formula; symmetry; case; theory; remark; result; measured
Si7C; Cm; -; r2SCAN; -; "density of states within about 0.4 eV of the Fermi level 0.072 states/eV per atom; energy of mixing from Si and C in the C2/m structure 149.6 meV/atom"; -
V2AlC MAX phase; P63/mmc; -; optB88-vdW; -; density of states within about 0.4 eV of the Fermi level 0.562 states/eV per atom; -
TiNbRu4Al2; R-3m; -; LDA; doubtful; density of states within about 0.4 eV of the Fermi level 0.454 states/eV per atom; -
TiMoSe4; P-6m2; I at the Se position (next to 3 Mo), 1 in 16; GFN1-xTB (tight binding); doubtful: it relaxed to a cell whose proportions differ from the given one's by over 8%; density of states within about 0.4 eV of the Fermi level 0.437 states/eV per atom; -
SnGe; F-43m; -; LDA; -; "density of states within about 0.4 eV of the Fermi level 0.044 states/eV per atom; shear modulus (Hill average) 36.84 GPa; Young's modulus (Hill average) 90.54 GPa; elastic constant C11 91.53 GPa; elastic constant C12 37.71 GPa; elastic constant C44 45.46 GPa"; -
Mg4P2Se; P4/mmm; Cl at the Se position, 1 in 4; PBEsol; -; density of states within about 0.4 eV of the Fermi level 0.338 states/eV per atom; -
Ni2B; I4/mcm; -; optB86b-vdW; -; density of states within about 0.4 eV of the Fermi level 0.610 states/eV per atom; -
HfZrRu2; Fm-3m; -; WC; -; density of states within about 0.4 eV of the Fermi level 0.326 states/eV per atom; -
HfTaPtSe6; -; S at the Se position (next to 1 Hf and 2 Ta) in a sheet, 1 in 18; LDA; doubtful; density of states within about 0.4 eV of the Fermi level 0.358 states/eV per atom; -
Li3Ag5; P3m1; Zn at the Ag position (site 4 of 5), 20% Zn; PBE; -; density of states within about 0.4 eV of the Fermi level 0.330 states/eV per atom; -
orthorhombic WTe2; -; Cl at the Te position (site 3 of 4), 1 in 16; optB88-vdW; -; density of states within about 0.4 eV of the Fermi level 0.294 states/eV per atom; -
C38-type MnAlGe; -; -; LDA; -; "density of states within about 0.4 eV of the Fermi level 0.524 states/eV per atom; spin polarisation near the Fermi level -20.10 %; largest spin moment on one atom 2.148 μB"; ordered moment 1.7 μB (Cu2Sb type, for Mn, M(I) site)
Ti3B2Si; P63/mmc; N substituting for B, 25% N; LDA; -; density of states within about 0.4 eV of the Fermi level 0.484 states/eV per atom; -
B2 RuSi; -; neutral Si vacancy, 32-atom cell; r2SCAN+rVV10; -; density of states within about 0.4 eV of the Fermi level 0.240 states/eV per atom; -
TiVSi2; Pmmm; W at the vanadium position, 12.5% W; LDA; -; density of states within about 0.4 eV of the Fermi level 0.667 states/eV per atom; -
In2GaAl3As6; C2/m; Ge at the In position, 1 in 6; LDA; -; density of states within about 0.4 eV of the Fermi level 0.377 states/eV per atom; -
Pt4S3Se5; P3m1; -; r2SCAN+rVV10; -; density of states within about 0.4 eV of the Fermi level 0.172 states/eV per atom; -
ZrMoS4; P-6m2; -; LAK; doubtful; density of states within about 0.4 eV of the Fermi level 0.152 states/eV per atom; -
WMoC2; P-3m1; O at the C position, 1 in 18; PBE; -; density of states within about 0.4 eV of the Fermi level 0.263 states/eV per atom; -
Li2ZrRh4Bi; R-3m; neutral Li-on-Rh antisite defect (14-fold site), 32-atom cell; PBE; -; density of states within about 0.4 eV of the Fermi level 0.384 states/eV per atom; -
TaMoSe4; -; Cl substituting for Se (next to 1 Mo and 2 Ta) in a sheet, 1 in 24; optB88-vdW; -; density of states within about 0.4 eV of the Fermi level 0.444 states/eV per atom; -
MnFe5Se6; P-3m1; In at the Fe position (site 2 of 3), 20% In; LDA; -; "density of states within about 0.4 eV of the Fermi level 0.921 states/eV per atom; spin polarisation near the Fermi level -10.49 %; largest spin moment on one atom 2.780 μB"; -
Ag3Pt; Pm-3m; -; PBE; -; "density of states within about 0.4 eV of the Fermi level 0.297 states/eV per atom; shear modulus (Hill average) 34.24 GPa; Young's modulus (Hill average) 93.44 GPa; Poisson's ratio (Hill average) 0.364; longitudinal speed of sound in a polycrystal 3.588 km/s; transverse speed of sound in a polycrystal 1.657 km/s"; -
LiMg2Ga; Fm-3m; -; PBE; -; density of states within about 0.4 eV of the Fermi level 0.272 states/eV per atom; -
Pt3S2Se4; P3m1; Br at the Se position (site 4 of 4), 6.25% Br; PBE+D3(BJ); -; density of states within about 0.4 eV of the Fermi level 0.264 states/eV per atom; -
TaMoN2; P3m1; -; PBEsol; -; density of states within about 0.4 eV of the Fermi level 0.321 states/eV per atom; -
Sn3PtTe8; P-3m1; -; PBE; -; density of states within about 0.4 eV of the Fermi level 0.546 states/eV per atom; -
Cu2Al3; P-3m1; Ge at the Al position (11-fold site), under +1.6% of biaxial strain in the (0001) plane, 1 in 27; LDA; -; density of states within about 0.4 eV of the Fermi level 0.296 states/eV per atom; -
Cd2SSe; R-3m; -; PBEsol; -; density of states within about 0.4 eV of the Fermi level 0.125 states/eV per atom; -
ScHf5; P-62m; -; LDA; -; density of states within about 0.4 eV of the Fermi level 0.834 states/eV per atom; -
PdAuPb8; C222; -; PBE; doubtful: the average over energy may be far from the value at the Fermi level itself, and can even change the other way; density of states within about 0.4 eV of the Fermi level 0.527 states/eV per atom; -
Hf2MoSiC4; P3m1; Ta at the Hf position (site 1 of 2), 1 in 8; r2SCAN; -; density of states within about 0.4 eV of the Fermi level 0.495 states/eV per atom; -